[N12] Ga₂TeS, neutral S-on-Te antisite defect (STe) in a sheet, supercell size: 32 atoms (remark: doubtful): electron affinity = 4.01 eV
[HISS] In₅P₂As₃ (C2), (100) surface plane, film thickness 19.0 Å: electron affinity = 3.56 eV
[BLYP] MgCd₂Zn₂Se₅ (R3m), (11-20) surface plane, film thickness 8.3 Å: electron affinity = 3.71 eV
[HSEsol] Rb₂TeAt₆ (I4/m), (101) surface plane, film thickness 13.5 Å: electron affinity = 4.23 eV
[hybrid DFT (HSE06)] AgCuF3 (Pnma), (100) surface, 5.5 Å film (remark: doubtful): electron affinity = 4.56 eV
[r2SCAN+D4] CuF₃ (C2/m), sheet, 2-layer stack: electron affinity = 8.45 eV
[DFT (PBEsol)] ScSbSe₂Te, S substituting for Te (STe) (next to 3 Sb) in a sheet, 1 out of 6 (remark: doubtful): electron affinity = 4.08 eV
[rev-vdW-DF2] SrCu₂Se₂ (P-3m1), (11-20) surface plane, film thickness 10.3 Å: electron affinity = 3.31 eV
[DFT (LDA)] RbAlO2 (I-42d), (110) surface, 15.8 Å film: electron affinity = 1.95 eV
[mBEEF] B₅N₄P (I-4), (100) surface plane, film thickness 6.0 Å: electron affinity = 4.03 eV
[r2SCAN+D4] GaAl4PAs4 (Imm2), (100) surface, 8.0 Å film: electron affinity = 4.09 eV
[rVV10] RbNaMgO2, (001) film, about 9 Å thick (on the ordered crystal's own axes), with K for the outermost Rb: electron affinity = 2.22 eV
[HISS] Pb4SnS5 (I4/m), (110) surface, 6.6 Å film: electron affinity = 3.00 eV
[r2SCAN+D3(BJ)] ZnP₂ (Pna2₁), (100) surface plane, film thickness 9.2 Å: electron affinity = 3.59 eV
[HISS] CaS₂O₆ (R3), sheet, number of layers: 1: electron affinity = 1.67 eV
[hybrid DFT (HSE06)] PbMn₂O₆ (P-31m), (11-20) surface plane, film thickness 4.9 Å (remark: not the ground state): electron affinity = 5.80 eV
[hybrid DFT (HSE06)] CdHg2SeTe2 (Cmc21), (010) surface, 3.9 Å film: electron affinity = 3.77 eV
[HSE12s] InGa5TeSe5 (Cm), sheet, 1 layer (remark: doubtful): electron affinity = 3.57 eV
[hybrid DFT (HSE06)] La₂NiTiO₆ (R-3), (11-20) surface plane, film thickness 11.1 Å (remark: not the ground state): electron affinity = 2.43 eV
[DFT (r2SCAN)] Hg₂Zn₃S₅ (Imm2), (100) surface plane, film thickness 3.9 Å: electron affinity = 3.83 eV
[hybrid DFT (HSE06)] wolframite-type MgMoO₄, (001) surface plane, film thickness 4.9 Å: electron affinity = 3.43 eV
[PBE0@PBE] CdI2-type HfS₂, sheet, 3-layer stack: electron affinity = 4.47 eV
[r2SCAN+SOC] Rb₂WF₄Cl₂ (C2/m), (010) surface plane, film thickness 12.3 Å: electron affinity = 2.73 eV
[DFT (r2SCAN)] FrKI2 (R-3m), (10-10) surface, 12.0 Å film: electron affinity = 1.70 eV